formula & case & theory & remark & etch product desorption energy [eV] \\
\hline
fluorinated monoclinic ZrO2(-111), with 18.0 F per nm² & reaction Zr(NMe2)3* + F* → Zr vacancy + ZrF(NMe2)3(g) at a top Zr atom (originally bonded to 6 F; already out on the surface, 6.4 Å from its lattice site), in a rebuilt form of the surface, 1.33 nm² cell & r²SCAN+rVV10 & not checked against measurements; the last uptake includes an O atom's return to its site; the surface has many rebuilt forms, and lower ones may exist; the surface is metastable, as it has a lower form & 2.88 \\
(010) YF3 surface & reaction YBr* + 2 F* → Y vacancy + YF2Br(g) at a top Y atom (originally bonded to 8 F), 1.66 nm² surface cell & r²SCAN+rVV10 & not checked against measurements & 6.43 \\
HfF4(100) plus one HfF4 unit & reaction Hf(C2H5)4* → Hf(C2H5)4(g) at the added Hf atom (originally bonded to 6 F), 1.52 nm² surface cell & r²SCAN+rVV10 & not checked against measurements & 1.48 \\